Simulation summary

Q: What does derived from the RPA on the volume (on r2SCAN's orbitals) give for La3Th3Si4 [Amm2, #38]?
A: The thorium density in the compound from the random-phase approximation is 4.43 g/cm^3.